bare Ru(0001) slab, I atom (bonded to Hf, and to 3 Ru of the surface; one of 2 alike) of intact adsorbed HfI4, adsorbate coverage of 0.99 per nm² by PBEsol ΔSCF on r2SCAN+rVV10 geometries (remark: not checked against measurements; partly dissociated, with a bond stretched by over 18%) => core-level I 3d5/2 binding-energy shift (relative to I bonded to Hf in gaseous HfI4, after adding the adsorbate-free surface's work function) -0.81 eV
tetragonal LaMgSi<sub>2</sub> (#141), r2SCAN-relaxed structure by DFT-r2SCAN => mean Fermi velocity 6.52 ×10⁵ m/s